With optB88-vdW//r2SCAN+rVV10, we obtain for the reaction [C8H20NSi]* + Ru(EtCp)2 → EtCp* + [C8H20NSi]Ru(EtCp)* (Ru(EtCp)2 = bis(ethylcyclopentadienyl)ruthenium) at a full inhibitor layer of butyl(dimethylamino)dimethylsilane (bound by SiMe2(nBu)(NMe2) → SiC8H20N* + ½ H2; 1.3 per nm²) on clean Cu(111) surface (simulation cell cross-section 1.48 nm²) (remark: not checked against measurements; an unconfirmed saddle) a transition-state energy (relative to the separated reactants) of 1.65 eV and an activation barrier (from the adsorbed state) of 2.76 eV. Calculations on the reaction O-H* + Ru(EtCp)2 → O-Ru(EtCp)* + EtCpH (Ru(EtCp)2 = bis(ethylcyclopentadienyl)ruthenium) at a full inhibitor layer of aniline (bound by aniline + OH* → C6H6N* + H2O; 4.6 per nm²), less one molecule per cell, on OH-terminated monoclinic HfO2(-111) (2.3 terminal and 2.3 bridging OH nm⁻²) (simulation cell cross-section 1.31 nm²) with optB88-vdW//r2SCAN+rVV10 (remark: not checked against measurements; from a constrained structure, not a true saddle) yield a transition-state energy (relative to the separated reactants) of 5.43 eV, an activation barrier (from the adsorbed state) of 6.46 eV and a shift of the transition-state energy by the inhibitor (inhibited less uninhibited surface, each at its best site) of 4.69 eV. Calculations on the reaction [C8H17S]* + Hf(NMe2)4 → NMe2* + [C8H17S]Hf(NMe2)3 (Hf(NMe2)4 = tetrakis(dimethylamido)hafnium) at a full inhibitor layer of 1-octanethiol (bound by OctSH → C8H17S* + ½ H2; 6.1 per nm²), less one molecule per cell, on clean W(110) surface (simulation cell cross-section 1.48 nm²) with r2SCAN+rVV10 (remark: not checked against measurements; an inhibitor lifts off the surface, over an unknown barrier; from a constrained structure, not a true saddle) yield a transition-state energy (relative to the separated reactants) of 5.67 eV and an activation barrier (from the adsorbed state) of 6.24 eV. Calculations on the reaction Ru(EtCp)(NC4H4) → Ru(EtCp)* + NC4H4* (Ru(EtCp)(NC4H4) = (ethylcyclopentadienyl)(pyrrolyl)ruthenium) at a full inhibitor layer of acetylacetone (enol) (bound by Hacac → C5H7O2* + ½ H2; 3.4 per nm²) on clean (100)-oriented TiN surface (simulation cell cross-section 1.78 nm²) with r2SCAN+rVV10 (remark: not checked against measurements; a surface atom is drawn up, over an unknown barrier; from a constrained structure, not a true saddle) yield a transition-state energy (relative to the separated reactants) of 5.98 eV and a shift of the transition-state energy by the inhibitor (inhibited less uninhibited surface, each at its best site) of 6.52 eV. With r2SCAN+rVV10, we obtain for the reaction Ru(EtCp)2 → C14H17Ru* + H* (by C-H scission; Ru(EtCp)2 = bis(ethylcyclopentadienyl)ruthenium) at a full inhibitor layer of pinacolborane (bound by HBpin → BC6H12O2* + ½ H2; 2.5 per nm²), less one molecule per cell, on clean Ru(0001) surface (simulation cell cross-section 1.57 nm²) (remark: not checked against measurements; an unconfirmed saddle) a transition-state energy (relative to the separated reactants) of -0.48 eV, an activation barrier (from the adsorbed state) of 0.10 eV and a shift of the transition-state energy by the inhibitor (inhibited less uninhibited surface, each at its best site) of 1.81 eV. With r2SCAN+rVV10, we obtain for the reaction O-[C3H9Si]* + AlH3(NMe3) → O-AlH2(NMe3)* + [C3H9Si]H (AlH3(NMe3) = trihydrido(trimethylamine)aluminium) at a full inhibitor layer of (dimethylamino)trimethylsilane (bound by SiMe3(NMe2) + H* → SiC3H9* + C2H7N; 0.7 per nm²) on methyl-terminated amorphous SiO2 with residual OH (2.8 Si-CH3 and 1.4 OH per nm²), a model of SiOCH (simulation cell cross-section 1.45 nm²) (remark: not checked against measurements; an unconfirmed saddle; one patch of a glass that a learned potential made; the slab may have a lower form) a transition-state energy (relative to the separated reactants) of 0.28 eV and an activation barrier (from the adsorbed state) of 0.80 eV.